[harmonic transition-state theory on RPBE//rev-vdW-DF2] splitting of molecularly adsorbed N2 into 2 N adatoms on the Si-terminated (112) facet of tetragonal-phase WSi2 (remark: the surface itself rearranges): log10 of the forward rate coefficient in s⁻¹ at 200 °C = -7.6, log10 of the forward rate coefficient in s⁻¹ at 300 °C = -4.7, log10 of the forward rate coefficient in s⁻¹ at 400 °C = -2.6, lg(k_rev/s⁻¹) at 300 °C, site-normalised, unit coverages = -10.8, log₁₀ of the surface reaction probability per collision from the gas phase at 300 °C = -18.5
[harmonic transition-state theory on RPBE//rev-vdW-DF2] I loss from SiI2OCH(CH2N(CH3)2)(CH3)* to give SiIOCH(CH2N(CH3)2)(CH3)* + I* on the Ni/Si-terminated (111) facet of NiSi: log10 of the forward rate coefficient in s⁻¹ at 200 °C = 11.2, log10 of the forward rate coefficient in s⁻¹ at 300 °C = 11.5, log10 of the forward rate coefficient in s⁻¹ at 400 °C = 11.7, lg(k_rev/s⁻¹) at 300 °C, site-normalised, unit coverages = 7.9
[harmonic transition-state theory on rev-vdW-DF2] CHCHCH* → C2H2* + CH* on Mo(110) (remark: this method missed its lab check on barriers): log10 of the forward rate coefficient in s⁻¹ at 200 °C = 11.2, log10 of the forward rate coefficient in s⁻¹ at 300 °C = 11.5, log10 of the forward rate coefficient in s⁻¹ at 400 °C = 11.7, lg(k_rev/s⁻¹) at 300 °C, site-normalised, unit coverages = 0.9
[harmonic transition-state theory on optB88-vdW//rev-vdW-DF2] reaction Al(CH3)2(Cp)* → Al(CH3)(Cp)* + CH3* on Al-terminated θ-CuAl2(001) (remark: the same calculation in rev-vdW-DF2 missed its lab check on barriers): log10 of the forward rate coefficient in s⁻¹ at 200 °C = 12.6, log10 of the forward rate coefficient in s⁻¹ at 300 °C = 12.7, log10 of the forward rate coefficient in s⁻¹ at 400 °C = 12.8, log₁₀ of the surface reaction probability per collision from the gas phase at 300 °C = 0.0